At the rVV10 level, Zr3Se4Te2 (space group P3m1) shows a V/N of 27.8 Å³ per atom.

At the HSE06@PBE level, Sn₃PbBa₂O₉ (space group P4/mmm) shows a computed lowest direct bandgap of 3.310 eV.

According to PBE, natrite (Na₂CO₃) (+2% biaxial strain in the (010) plane) has an average electron effective mass of 0.61 m0.

At the MEAM (force field) level, NiTi (space group P21/m) (-4.5% biaxial strain in the (010) plane, other dimensions held) (remark: doubtful: it relaxed to a cell whose proportions differ from the given one's by over 8%) shows a min. optical phonon freq. at Γ (imag. as negative) of 207.6 cm⁻¹.

At the PBE+U level, VAsO5 (space group P21/c) shows a largest on-site spin moment of 0.000 μ_B.

At the AM05 level, TaTi₃ZrN₅ (space group I4mm) shows a D(E) averaged from about 0.2 eV below to about 0.2 eV above E_F of 0.401 states/eV per atom.

According to SevenNet-l3i5 (machine-learned potential), Al₃YO₆ (space group C2/m) has a G_H of 72.42 GPa, an isotropic Young's modulus in the Voigt–Reuss–Hill (VRH) scheme of 184.5 GPa, a Poisson's ratio (Hill) of 0.274, a longitudinal acoustic velocity (polycrystalline average) of 7.857 km s⁻¹, a polycrystalline shear wave velocity of 4.386 km s⁻¹ and an elastic-constant Debye temperature T_D of 639.9 K.

According to PBE, Zn₂CuO₃ (space group Imm2) has a V/N of 12.2 Å³ per atom.

At the PBE+D3(BJ) level, 1T-TaS₂ (space group P3̄m1) (at 8 GPa) shows an a-axis lattice constant of 3.245 Å, a cell parameter along the c axis of 5.436 Å, a ρ of 8.209 g cm⁻³, a mean distance to the closest neighbouring atom of 2.438 Å, a shortest bond length from S to its first coordination sphere of 2.438 Å and a longest S–neighbour distance in the first coordination sphere of 2.438 Å. Experiment gives TaS2 (1T, P-3m1) at ambient pressure a = 3.36, c = 5.9 Å (298 K, powder X-ray diffraction). Experiment gives TaS2 (1s, P-3m1) at ambient pressure a density of 7.16 g/cm³ (x-ray).

According to r²SCAN, ZrS (space group P4/nmm) (-1% biaxial strain in the (100) plane) has a D(E) averaged from about 0.2 eV below to about 0.2 eV above E_F of 0.592 states/eV per atom, a Fermi velocity averaged over the Fermi surface of 5.288 10⁵ m/s, an elastic strain energy of 1.933 meV/atom and an average in-plane stress (σ_xx + σ_yy)/2 (tensile > 0) of -1.627 GPa.

At the PBEsol level, ScAlO₃ (space group P3m1) shows a ρ of 3.601 g cm⁻³, a mean distance to the closest neighbouring atom of 1.877 Å, an a-axis lattice constant of 3.124 Å, a cell parameter along the c axis of 6.545 Å and a ⟨d_NN⟩ (Al site, 6-fold coordination) of 2.254 Å. When ScAlO3 (perovskite, Pnma) is measured, the density is 4.28 g/cm³.

At the PBEsol+D3(BJ) level, AlB₃N₄ (space group Pmm2) (at 4 GPa) shows a computed bandgap energy of 1.85 eV.

At the HSE06 level, GeTi₂O₆ (space group C2) shows a computed bandgap energy of 5.32 eV.

According to PBE, a 2D sheet of GaSe (+1% uniaxial strain along a shortest lattice vector) has a mean distance to the closest neighbouring atom of 2.483 Å, an out-of-plane distance between the outermost atoms of 4.808 Å, a shortest bond length from Ga to its first coordination sphere of 2.470 Å, a longest Ga–neighbour distance in the first coordination sphere of 2.503 Å and a transverse in-plane strain ε_trans of -0.230 %.

At the PBEsol level, MoRb₂Cl₆ (space group Fm3̄m) shows a D(E) averaged from about 0.2 eV below to about 0.2 eV above E_F of 0.604 states/eV per atom, a spin polarization ratio near the Fermi energy of 100 % and a largest on-site spin moment of 1.559 μ_B.

At the PBEsol level, RbLiNb2O6 (space group R32) shows a ΔE_f of -2.53 eV atom⁻¹.